[DFT-r2SCAN] cubic BP, +4.5% shear strain between [001] and [110]: energy relative to the unstrained cell = 14.65 meV/atom, shear stress = 8.962 GPa
[DFT-PBEsol] Al2TeSe4 (I4/m), -2% uniaxial strain along [110]: energy relative to the unstrained cell = 1.282 meV/atom, uniaxial stress, positive in tension = -0.837 GPa
[DFT-PBEsol] Ga5N3As2 (R3m), -1% biaxial strain in the (10-10) plane: energy relative to the unstrained cell = 1.981 meV/atom, mean in-plane stress, positive in tension = -2.219 GPa
[PET-OMAD-S+D3(BJ) (machine-learned potential)] HgF2 (Pnma), +3% uniaxial strain along [100], other dimensions held: energy relative to the unstrained cell = 4.539 meV/atom, uniaxial stress, positive in tension = 3.720 GPa
[SevenNet-0 (machine-learned potential)] Ca4H6BrCl (C2/m), -0.75% biaxial strain in the (010) plane: energy relative to the unstrained cell = 0.353 meV/atom, mean in-plane stress, positive in tension = -0.522 GPa
[CHGNet 0.3.0 (machine-learned potential)] ordered HgS0.5Te0.5 (P-4m2), +3% biaxial strain in the (001) plane, other dimensions held: energy relative to the unstrained cell = 13.19 meV/atom, mean in-plane stress, positive in tension = 2.130 GPa
[DFT-r2SCAN] AlB5P5As (Pm), +2% uniaxial strain along [010]: energy relative to the unstrained cell = 4.761 meV/atom, uniaxial stress, positive in tension = 5.652 GPa
[optB88-vdW] chalcopyrite CdGeP2 (I-42d), -1.5% uniaxial strain along [001]: energy relative to the unstrained cell = 0.827 meV/atom, uniaxial stress, positive in tension = -0.735 GPa